PdYF6 [P-1, No. 2] was studied in r2SCAN meta-GGA, where its average QTAIM atomic volume of Y equals 12.6 Å³, its average QTAIM atomic volume of Pd equals 12.2 Å³ and its average QTAIM atomic volume of F equals 15.6 Å³. SrPtZn2Ga [Imm2] was studied in r2SCAN meta-GGA, where its 4d-projected local density of states at the Fermi level per eV per strontium atom equals 0.42, its 5d-projected local density of states at the Fermi level per eV per platinum atom equals 0.28, its 3d-projected local density of states at the Fermi level per eV per zinc atom equals 0.010, its 4s-projected local density of states at the Fermi level per eV per gallium atom equals 0.060 and its 4p-projected local density of states at the Fermi level per eV per gallium atom equals 0.56. RhNi2Mn [P4/mmm, No. 123] was studied in r2SCAN meta-GGA, where its real permittivity ε′ at 633 nm equals 0.65 and its ε2 at 633 nm equals 22. MnScB4 [Pbam, No. 55] was studied in r2SCAN meta-GGA, where its average QTAIM atomic volume of Sc equals 9.2 Å³, its average QTAIM atomic volume of Mn equals 9.1 Å³ and its average QTAIM atomic volume of B equals 8.6 Å³. pyrochlore Zr2Sm2O7 was studied in r2SCAN meta-GGA, where its valence-band separation Ev1 − Ev2 equals 0.00 eV. Zn2RhSc8 [C2/m, No. 12] was studied in r2SCAN meta-GGA (remark: metallic, and in good metals electrons carry most of the heat), where its bulk modulus divided by modulus of rigidity equals 2.38, its vl equals 5.17 km s⁻¹, its S-wave velocity VS equals 2.68 km s⁻¹, its mean sound velocity vm equals 3.00 km s⁻¹, its ΘD equals 324 K and its amorphous limit of the lattice thermal conductivity equals 0.77 W/m-K. Within r2SCAN meta-GGA, Zn2PdCa8 [C2/m, No. 12] is found to have a V/N of 31 Å3/atom. Within r2SCAN meta-GGA, Pt2Rh2Ca3Ge4 [Immm, No. 71] is found to have a spectral width of the hyperbolic regime of 0.00 eV and a mean ε2 over 800–2500 nm (interband only, no Drude term) of 34.